According to a mean-field microkinetic model on rev-vdW-DF2 (worse than guessing on published processes), thermal Ru ALD on Ru(101̄1) using Ru(C₆H₆)(chd) followed by H₂ (doses: 10 Pa for 2 s then 100 Pa for 10 s, with 5 s purges, chd: 1,3-cyclohexadiene) (remark: this model missed its lab check; the model has no sink for the precursor's carbon, so any that stays limits growth; no growth of Ru, with solid C favoured; that may be false, as this functional puts deposition too far uphill; a gap in growth may be false, as a full layer can jam in the model) has a net Ru loading per cycle at T = 200 °C of 0.00 atoms/nm², a net Ru loading per cycle at T = 300 °C of 0.00 atoms/nm² and a net Ru loading per cycle at T = 400 °C of 0.011 atoms/nm².
According to PBEsol on HSE06 geometries, Li on Zr's site in monoclinic ZrO2 in P21/c (charge -2, spin 1/2, about C1 symmetry, nucleus: Li with 5 O at 1.93 to 2.29 Å, part of the defect, 2.18 Å from the atom with the most spin) (remark: this charge is never the stable one) has an a_iso(⁷Li) of -1.51 MHz, an axial component b of the ⁷Li hyperfine tensor (A∥ = A_iso + 2b) of 1.58 MHz, a quadrupole coupling constant χ(⁷Li) of -0.07 MHz and a N↑ − N↓ in the atom's Voronoi cell of -0.003 electrons.
According to DFT-r2SCAN, orthorhombic antipolar ZrO₂ (space group No. 61, Pbca) containing lutetium on 6.25% of its cation sites and charge-balancing oxygen vacancies on 1.56% of its O sites (coherent with the (111) plane of the polar phase at -2% biaxial strain, in its own most stable orientation, one SQS supercell (Zr₃₀Lu₂O₆₃)) (remark: not checked against measurements) has a min(a_pc, b_pc, c_pc) of 5.022 Å, a length of the middle pseudocubic axis of 5.090 Å and a long-axis lattice parameter of the pseudocubic cell of 5.237 Å.
At the level of a mean-field microkinetic model on optB88-vdW//rev-vdW-DF2 (worse than guessing on published processes), plasma-free, thermal ALD of Ni₂Al₃ on its own Al-terminated (101̄1) face, dosing nickelocene before Al(CH₃)₃ (doses: 10 Pa for 2 s then 100 Pa for 10 s, with 5 s purges) (remark: this model missed its lab check; the model has no sink for the precursor's carbon, so any that stays limits growth; the cycles deposit an excess of the co-reactant's metal, with solid C favoured; the co-reactant alone keeps depositing its own metal) shows a net Al loading per cycle at T = 400 °C of 2.8 atoms/nm² and a net Ni loading per cycle at T = 400 °C of 0.00 atoms/nm².
According to DFT-r2SCAN, the (V_O + H) complex near the SiO₂/4H-SiC interface, polar faces (2.6 Å from interface 1 on the amorphous SiO₂ side, Si-face (0001) 4H-SiC/SiO₂ interface) (remark: one site in one model; the passivant doesn't stay bonded at the defect; not checked against measurements) has a binding energy (positive if bound) relative to interstitial H 4.1 Å into the amorphous SiO2 (Fermi level at the VBM of 4H-SiC) of 0.50 eV, a binding energy (positive if bound) relative to interstitial H 4.1 Å into the amorphous SiO2 (Fermi level at mid-gap of 4H-SiC) of 1.41 eV and a binding energy (positive if bound) relative to interstitial H 4.1 Å into the amorphous SiO2 (Fermi level at the CBM of 4H-SiC) of 1.77 eV.
According to HISS, an In dangling bond with two As and one O back bonds near the interface between Al₂O₃ and In-terminated InAs(001) (0.7 Å into the InAs from interface 2, the lower cation-terminated (001) face of InAs against Al2O3, total charge +1, reaction: In-H + H in a bond of the channel → bare In + H2) (remark: one path at one site in one model; not checked against measurements) has an activation barrier in the forward direction of 0.84 eV, a barrier height for the reverse reaction of 1.61 eV and a reaction energy of -0.76 eV.
At the HSE06 ΔSCF on r²SCAN+rVV10 geometries level, a Hf atom (bonded to 4 N, and to 2 Si of the surface) of intact adsorbed Hf(NEtMe)4 on bare Si(100) in the p(2×2) buckled-dimer reconstruction (surface concentration Γ = 0.42 nm⁻²) (remark: not checked against measurements; less sure, as electrons probably drifted into a level that the hole pulls down; less sure for a transition metal in a compound) shows a Hf 4f7/2 core-level shift (CLS) referenced to Hf coordinated by 4 N in the free Hf(NEtMe)4 molecule of 1.02 eV.
According to ωB97M-V/C-PCM//B3LYP-D4, the aqueous cleavage of the Ti-N bond of Ti(OOH)(OH)2-NHTi(OH)3 (a cluster model of titanium nitride in peroxide) by HF with H3O⁺ (3 further explicit waters, etchant at 1 mol/L, its parts already together, a path on which the metal first binds the new group) (remark: this method missed its lab check; includes the metal's uptake of water; the metal may hold too few waters; forms with a further bridge, which can be much lower, were left out) has a Gibbs free energy of the reactant complex relative to the separated reactants at 25 °C of -64.7 kJ/mol, a G(TS1) − G(separated reactants) for Ti–F formation at 25 °C of -32.0 kJ/mol, a free energy at 25 °C of the intermediate with the bond unbroken and a new non-aqua ligand on the metal centre, relative to the isolated reactants of -105.8 kJ/mol, a ΔG‡(TS2) with respect to the separated reactants for Ti–N bond scission at 25 °C of -83.2 kJ/mol and a ΔG_PC relative to isolated reactants (T = 25 °C) of -187.1 kJ/mol.
According to BEEF-vdW on rescaled rev-vdW-DF2 geometries, subsurface interstitial B under the stepped Rh(211) surface (1.4 B atoms/nm², most stable site 2.15 to 4.3 Å deep) (remark: the same calculation in rev-vdW-DF2 missed its lab check on pure metals) has an energy change on absorbing one boron atom from BH₃ gas, leaving 3/2 H₂ in the gas phase (negative if energy is released) of -1.13 eV and an energy relative to the B adatom of 0.72 eV.
At the r²SCAN molecular dynamics level, the recoil ejection of Br from the surface of Br/Mo(110) at a coverage of 7.2 atoms/nm² (bromine at the very top of the slab, attached through 3 Br–Mo bonds, recoiling perpendicularly outward, 0 K, 0.84 nm² cell) (remark: not checked against measurements; the fragment may still share charge with the slab where its flight was stopped) shows an estimated outward translational energy of the desorbed Br atom after a recoil of 3.983 eV of 0.00 eV.
At the DFT-HSE06 level, Li on Zn's site next to Mg on Zn's site in InGaZnO4 in P2/m (Ga and Zn ordered in rows, charge 0, spin 1/2, about C1 symmetry, nucleus: O with 2 Ga at 1.86 to 2.11 Å and 2 Zn at 2.03 to 2.04 Å, 2.65 Å from the atom with the most spin) shows a p-projected spin magnetization within the atom's PAW sphere of 0.047 electrons.
According to r²SCAN+rVV10, a surface Ir atom (bonded to 9 Ir, and to Sn of the adsorbate; level with the adsorbate-free surface's top heavy atom) beside intact adsorbed SnCl4 on clean (111) surface of iridium (surface concentration Γ = 0.98 nm⁻²) (remark: partly dissociated, with a bond stretched by over 18%; at best metastable, as a reacted form is lower) has a shortest Ir-Ir bond distance of 2.66 Å, an upper end of the Ir–Ir bond-length range of 2.75 Å and a r(Ir_surf–Sn_ads) of 2.64 Å.
According to PBE0-D3(BJ)/SMD//B3LYP-D4 with no outer waters, the aqueous conversion of [Mg(C2H4NO2)(OH)(H2O)3] (octahedral, singlet, ligand bound by 1 amine N and 1 carboxyl O) to [Mg(C2H4NO2)(OH)(H2O)4] (octahedral, singlet, ligand bound by 1 carboxyl O) (balanced by liquid water; ligand, in any protonation state: glycinate) (remark: not checked against measurements) has a standard Gibbs free energy change at 25 °C of 18.0 kJ/mol.
At the r²SCAN ΔSCF level, a Si-for-Hf substitution complexed with a La-for-Hf substitution in monoclinic hafnium oxide in P2₁/c (charge -1, atom: O with 1 Si at 1.67 Å, 1 Hf at 2.13 Å and 1 La at 2.38 Å, 1.7 Å from the defect) (remark: such values missed their lab check) shows an oxygen 1s core-electron binding energy minus its value at the same site in the defect-free lattice of 0.48 eV, an O 1s core-level shift with respect to the site-averaged pristine bulk value of 0.23 eV, an initial-state component of the oxygen 1s XPS chemical shift, referenced to the same crystallographic site in the defect-free host of 0.19 eV and a screening contribution to the O 1s binding-energy shift with respect to the corresponding site in the pristine crystal of 0.29 eV.
According to ωB97X-D3(BJ), the gas-phase ligand exchange Co(CH2CHCH2)(CO)3 + SiCl4 → CoCl(CO)3 + SiCl3CH2CHCH2 has an entropy change at 298 K and 1 bar from the separated reactants to the singlet activated complex of step 1 of 2 of -168.9 J/(mol K) and a ΔZPE‡ relative to separated reactants (singlet path, step 1 of 2) of 0.2 kJ/mol.
At the binary-encounter-Bethe (BEB) theory on G0W0 levels//ωB97X-D3(BJ) level, gaseous SnMe3(NiPr2) (name: (diisopropylamido)trimethyltin) (remark: not checked against measurements) shows a total electron-impact ionization cross section Q_ion(50 eV) of 33.3 Å², a total electron-impact ionization cross section Q_ion(70 eV) of 34.8 Å², a total electron-impact ionization cross section Q_ion(100 eV) of 33.4 Å², a total electron-impact ionization cross section Q_ion(200 eV) of 25.9 Å², a total electron-impact ionization cross section Q_ion(500 eV) of 14.9 Å² and a total electron-impact ionization cross section Q_ion(1000 eV) of 8.98 Å².
At the LAK on r²SCAN geometries level, an O atom (bonded to 3 In and 1 Zn; 3.86 Å from the defect) at an O vacancy (charge 0; the missing O was bonded to 2 In and 2 Zn; nearest metals In at 1.3 Å, Zn at 2.1 Å, In at 2.4 Å, Zn at 3.1 Å and Zn at 3.1 Å) in amorphous In-Ga-Zn oxide (In:Ga:Zn = 2:1:3) (remark: such values missed their lab check; a learned potential made the glass) shows a C_Q (e²qQ/h) of ¹⁷O of 3.27 MHz.
At the r²SCAN on HSE06 geometries level, a Hf-for-Al substitution complexed with a Hf-for-Al substitution in aluminum nitride (charge +1, spin 1/2, about Cs symmetry, nucleus: Al with 4 N at 1.88 to 1.90 Å, 5.34 Å from the atom with the most spin) (remark: the isotropic part lacks core polarization) shows a ²⁷Al isotropic hyperfine coupling constant of 13.4 MHz and a ²⁷Al anisotropic hyperfine constant b (A∥ = a + 2b) of 0.82 MHz.
At the RPBE on r²SCAN geometries level, vacancy-mediated migration of Al in hexagonal palladium silicide in P6̄2m (at a Pd lattice site with a paired Pd vacancy, rich limits bounded by the pure elements or by spontaneously forming vacancies, no competing compounds included) (remark: the same calculation in r2SCAN missed its lab check; diffusion in real samples may be far faster) shows an activation energy for diffusion including vacancy formation in the palladium-rich limit of 2.30 eV and an activation energy for diffusion including vacancy formation in the silicon-rich limit of 1.31 eV.
According to PBEsol on HSE06 geometries, Hf on Al's site next to Si on Al's site in θ-Al2O3 in C2/m (charge -1, spin 1/2, on the Al site with 4 O at a mean 1.77 Å and the Al site with 6 O at a mean 1.93 Å, about Cs symmetry, nucleus: O with 4 Al at 1.81 to 1.99 Å, 4.21 Å from the atom with the most spin, mean of 2 alike) has a Fermi contact hyperfine coupling a_iso of ¹⁷O of -23.9 MHz, an anisotropic ¹⁷O hyperfine coupling constant b (A∥ = a + 2b) of -1.81 MHz, a quadrupolar coupling constant χ of oxygen-17 of -0.85 MHz and a N↑ − N↓ in the atom's Voronoi cell of 0.020 electrons.
According to DFT-r2SCAN, aluminum vacancy near the interface of (0001)-oriented Al₀.₂₅Ga₀.₇₅N with Al₂O₃ (0.8 Å into the Al₀.₂₅Ga₀.₇₅N from interface 1 (Ga-face (0001) Al₀.₂₅Ga₀.₇₅N against Al₂O₃), site bonded to 3 N + 1 O) (remark: one site in one model; includes a wider rearrangement of the stack; not converged with the cell's size; a broken-symmetry spin state; the same calculation in HSE06 missed its lab check) has an effective U for charge state +1 of 0.56 eV and an effective U for charge state 0 of -1.13 eV.
According to DFT-r2SCAN, an In atom (bonded to 6 O; 2.76 Å from the defect) at an O vacancy holding two H (charge +2; as one H on metal and a hydroxyl; the missing O was bonded to 2 In and 1 Zn; nearest metals Zn at 1.8 Å, In at 2.2 Å, In at 2.5 Å, In at 3.4 Å and In at 3.4 Å) in amorphous In-Zn oxide (In:Zn = 5:1) (remark: such values missed their lab check, which had only other elements; a learned potential made the glass) has a QCC C_Q for In-115 of -120 MHz and an EFG asymmetry parameter η of 0.37.
According to HSE06 on r²SCAN geometries, an O atom (of a hydroxyl; neighbours Ga at 1.88 Å (which has 4 O), Ga at 1.94 Å (5 O); H at 0.976 Å; 0.98 Å from the defect) at interstitial H (charge +1; as a hydroxyl; nearest metals Ga at 2.4 Å, Ga at 2.5 Å, Ga at 3.0 Å, Ga at 3.1 Å and Ga at 3.2 Å) in amorphous form of Ga₂O₃ (remark: such values missed their lab check; a learned potential made the glass) has a C_Q (e²qQ/h) of ¹⁷O of 8.08 MHz and an EFG asymmetry parameter η of 0.77.
According to HSE06 (partly with r²SCAN force constants) + T-matrix and Boltzmann transport, a C-for-N substitution in indium nitride (charge-neutral paramagnetic centers with 1 unpaired electron, N_def = 1×10^20 cm^-3) (remark: the same calculation in r2SCAN missed its lab check; leaves out scattering by the defect's spin or reorientation; rough, as its electronic state depends on the k-points) has an average phonon-defect scattering rate at 0.5 THz due to force-constant changes only of 0.32 ns⁻¹, an average phonon-defect scattering rate at 1 THz due to force-constant changes only of 6.9 ns⁻¹, an average phonon-defect scattering rate at 1.5 THz due to force-constant changes only of 54 ns⁻¹, an average phonon-defect scattering rate at 2 THz due to force-constant changes only of 99 ns⁻¹, an average phonon-defect scattering rate at 3 THz due to force-constant changes only of 42 ns⁻¹ and an average phonon-defect scattering rate at 4 THz due to force-constant changes only of 27 ns⁻¹.